Computed values

Q: What does r²SCANh give for Na₂Nb₄O₁₁ (sodium niobium oxide) (No. 167)?
A: The formation energy is -2.82 eV atom⁻¹.